Simulation summary

Crystal  Space group  System  Functional  Remark  Result
Sb4STe5  -  neutral antimony vacancy defect (site 3 of 4) in a sheet, 20-atom cell  rev-vdW-DF2  doubtful: the moment doesn't fit the electron count, so bands are partly filled on this k-mesh  M_tot per cell 1.15 μ_B; maximum local spin moment 0.180 μ_B
CaNi2P2O8  R-3  Ba substituting for Ca, 1 in 4  SCAN+rVV10  -  M_tot per cell 0.000 μ_B; maximum local spin moment 1.702 μ_B
GaCoV3Se8  R3m, rhombohedral  arsenic substitutional on selenium (next to 1 Ga and 3 V), 1 in 16  r²SCAN  -  M_tot per cell 9.004 μ_B; maximum local spin moment 1.349 μ_B
Sr4HgPb2  R-3m  In substituting for Pb, 1 in 8  r²SCAN  doubtful  M_tot per cell 0.997 μ_B